First-principles data

crystal & space group & system & experimental value & theory & remark & result \\
\hline
BPb$_{3}$Zr$_{5}$ & P6$_{3}$/mcm & - & - & r²SCAN & - & ρ 9.44 g cm⁻³; signed distance to the hull of all other phases (positive above) -51 meV per atom; cohesive energy 5.33 eV per atom; density of states at the Fermi level 0.46 per eV per atom \\
VZn & Pm$\bar{3}$m & - & - & PBE & - & magnetic moment per atom 0.0 μB per atom \\
copper germanium selenide & Pm & - & Cu2GeSe3 (tetragonal): density 5.46 g/cm³ & PBE & - & ρ 5.33 g cm⁻³; signed distance to the hull of all other phases (positive above) 68 meV per atom; cohesive energy 3.29 eV per atom; density of states at the Fermi level 0.34 per eV per atom \\
dry ice (carbon dioxide) & - & - & - & PBEsol & - & magnetic moment per atom 0.0 μB per atom \\
Cs2GdGaSe4 & Fddd & - & - & r2SCAN+rVV10 & - & E$_{f}$ -1.3 eV per atom \\
RbCdI$_{3}$·H$_{2}$O & Cc & - & - & r2SCAN+rVV10 & - & volume 29 Å³ per atom \\
Mn$_{3}$O$_{8}$OsZn$_{2}$ & R$\bar{3}$m & - & - & r²SCAN & - & E$_{f}$ -1.7 eV per atom \\
Al$_{2}$CaO$_{6}$Si & C2 & - & Al2CaO6Si (pyroxene, C2/c): density 3.36 g/cm³ & r²SCAN & - & ρ 3.44 g cm⁻³; signed distance to the hull of all other phases (positive above) 20 meV per atom; cohesive energy 6.39 eV per atom \\
GeHf$_{2}$Ir & Pmn2$_{1}$ & - & - & r²SCAN & - & ρ 14.02 g cm⁻³; cohesive energy 6.84 eV per atom; density of states at the Fermi level 0.149 per eV per atom \\
NaSe$_{2}$Y & P2/m & - & - & HSE06 & - & computed E$_{g}$^dir 2.18 eV \\
NaVH4 & P4/nmm & - & - & r²SCAN & - & ρ 2.51 g cm⁻³; cohesive energy 2.66 eV per atom; density of states at the Fermi level 0.128 per eV per atom \\
β-manganese dioxide & - & - & band gap 0.25 eV (pyrolusite) & r2SCAN+U+rVV10 & - & computed E$_{g}$^dir 0.75 eV \\
Tl2PdSnSe4 & I4/mcm & - & - & r²SCAN & - & computed E$_{g}$^dir 1.05 eV \\
AuI$_{5}$Mo$_{3}$Se & P$\bar{1}$ & NSP calculation & - & r²SCAN & - & E$_{f}$ -0.4 eV per atom \\
magnesium cyanamide & R$\bar{3}$m & - & - & HSE06 & - & computed band gap 5.1 eV \\
Na$_{2}$O$_{6}$RuSb & R$\bar{3}$ & - & - & r²SCAN & - & magnetic moment per atom 0.0 μB per atom \\
Fe3S2Br5 & Imm2 & - & - & r2SCAN+U+rVV10 & - & site magnetic moment (max.) 3.73 μ_B; volume magnetization μ$_{0M}$ 0.00 T; E(lowest non-FM order) − E(FM) -162 meV per magnetic atom \\
CaGe$_{4}$Mn$_{3}$O$_{12}$ & Im$\bar{3}$ & - & - & r²SCAN & - & ρ 5.77 g cm⁻³; signed distance to the hull of all other phases (positive above) 95 meV per atom; cohesive energy 5.03 eV per atom \\
Ba$_{4}$Cl$_{2}$S$_{3}$ & Cmcm & - & - & r²SCAN & - & volume 34 Å³ per atom \\
AlRe$_{2}$ (110) surface & I4/mmm & - & - & r²SCAN & - & surface formation energy 2.8 J/m^2 \\
BiNaSr & F$\bar{4}$3m & - & - & r2SCAN+rVV10 & - & ρ 4.62 g cm⁻³; signed distance to the hull of all other phases (positive above) 71 meV per atom; cohesive energy 2.72 eV per atom \\
ClF$_{2}$Lu$_{3}$O$_{3}$ & P$\bar{3}$m1 & - & - & PBE & - & E$_{f}$ -3.5 eV per atom \\
cesium hexafluoroscandate & P2$_{1}$/c & - & - & r²SCAN & - & magnetic moment per atom 0.0 μB per atom \\
As$_{2}$PtRb$_{2}$ & Pnma & - & - & HSE06 & - & computed band gap 1.8 eV \\
Na$_{7}$S$_{13}$Sb$_{6}$ & P$\bar{1}$ & - & - & r2SCAN+rVV10 & - & E$_{f}$ -0.8 eV per atom \\
Cr$_{3}$Cs$_{2}$S$_{4}$ & Cm & - & - & r2SCAN+rVV10 & the magnetic order is undecided & site magnetic moment (max.) 3.16 μ_B; volume magnetization μ$_{0M}$ 0.00 T; E(lowest non-FM order) − E(FM) -191.4 meV per magnetic atom \\
Co$_{3}$Fe$_{3}$Hf$_{2}$Si$_{4}$ & P6/mmm & - & - & r²SCAN & - & volume 13 Å³ per atom \\
B$_{2}$Li$_{5}$N$_{4}$Na & P2/m & - & - & r²SCAN & - & E$_{f}$ -0.9 eV per atom \\
lithium hexahydroxoplatinate(IV) & P$\bar{3}$1m & - & - & r2SCAN+rVV10 & - & computed band gap 3.1 eV \\
F$_{6}$NpTl$_{2}$ & Cmcm & - & - & r²SCAN & - & volume 17 Å³ per atom \\
AsCTa$_{2}$ & P6$_{3}$/mmc & - & - & PBEsol, quasi-harmonic to first order & - & PBEsol coefficient of linear thermal expansion (CLTE) at 300 K, averaged over the three axes 5.8 10⁻⁶/K; average linear thermal expansion coefficient from 300 to 1000 K calculated with PBEsol 6.5 10⁻⁶/K; average Grüneisen parameter at 300 K (PBEsol) 1.60; α$_{a}$ at 300 K (PBEsol) 3.8 10⁻⁶/K; PBEsol thermal expansion coefficient of lattice parameter b at T = 300 K 3.8 10⁻⁶/K; α$_{c}$ (300 K, PBEsol) 9.7 10⁻⁶/K \\
La(OH)Se·2H$_{2}$O & Amm2 & - & - & r2SCAN+rVV10 & - & E$_{f}$ -1.5 eV per atom \\